## diamond cubic silicon, interstitial Re (Re(i)), charge 0, spin 1/2, about D2 symmetry, nucleus: Si with 4 Si at 2.35 to 2.36 Å, 5.95 Å from the atom with the most spin, mean of 4 alike
PBEsol on HSE06 geometries results
remark: not a gapped ground state in this method; sensitive to the k-mesh; the isotropic part lacks core polarization
isotropic part of the ²⁹Si hyperfine tensor: -12.0 MHz
axial component b of the ²⁹Si hyperfine tensor (A∥ = a + 2b): -0.61 MHz

## Si2N2O [Cmc21], Fe on Si's site, charge -2, spin 2, about C1 symmetry, nucleus: Si with 3 N at 1.64 to 1.75 Å and 1 O at 1.65 Å, 2.97 Å from the atom with the most spin
HSE06 results
remark: the isotropic part lacks core polarization
isotropic part of the ²⁹Si hyperfine tensor: -0.97 MHz
axial component b of the ²⁹Si hyperfine tensor (A∥ = a + 2b): -0.48 MHz

## quartz (silica) [P3221], C-on-Si substitution next to a Sn-on-Si substitution (CSi–SnSi), charge +1, spin 1/2, about C1 symmetry, nucleus: Si with 4 O at 1.61 to 1.62 Å, 4.16 Å from the atom with the most spin
DD-PBE0 on HSE06 geometries results
remark: the isotropic part lacks core polarization
isotropic part of the ²⁹Si hyperfine tensor: -0.88 MHz
axial component b of the ²⁹Si hyperfine tensor (A∥ = a + 2b): -0.34 MHz

## 4H-silicon carbide [P63mc], interstitial Ti (Ti(i)), 4H polytype, charge 0, spin 1, about Cs symmetry, nucleus: Si with 4 C at 1.80 to 1.98 Å and 1 Ti at 2.20 Å, 2.2 Å from the atom with the most spin
HSE06 results
remark: the ground state is unsure; the isotropic part lacks core polarization
isotropic part of the ²⁹Si hyperfine tensor: 14.5 MHz
axial component b of the ²⁹Si hyperfine tensor (A∥ = a + 2b): -0.91 MHz

## beta-Si3N4 [P63/m], vacancy of Si, charge 0, spin 1, about Cs symmetry, nucleus: Si with 4 N at 1.70 to 1.74 Å, 1.7 Å from the atom with the most spin, mean of 2 alike
PBEsol on HSE06 geometries results
remark: the isotropic part lacks core polarization
isotropic part of the ²⁹Si hyperfine tensor: 10.7 MHz
axial component b of the ²⁹Si hyperfine tensor (A∥ = a + 2b): -0.53 MHz

## monoclinic hafnium oxide, Si-on-Hf substitution (SiHf), charge +1, spin 1/2, about C1 symmetry, nucleus: Si with 5 O at 1.71 to 1.88 Å, part of the defect, 2.76 Å from the atom with the most spin
PBEsol on HSE06 geometries results
remark: the isotropic part lacks core polarization
isotropic part of the ²⁹Si hyperfine tensor: 14.1 MHz
axial component b of the ²⁹Si hyperfine tensor (A∥ = a + 2b): -0.47 MHz

## zinc-blende SiGe, Cu-on-Si substitution (CuSi), an ordered alloy, charge -2, spin 1/2, about Cs symmetry, nucleus: Si with 4 Ge at 2.39 to 2.41 Å, 5.96 Å from the atom with the most spin
DD-PBE0 on HSE06 geometries results
remark: the isotropic part lacks core polarization
isotropic part of the ²⁹Si hyperfine tensor: -7.55 MHz
axial component b of the ²⁹Si hyperfine tensor (A∥ = a + 2b): -1.86 MHz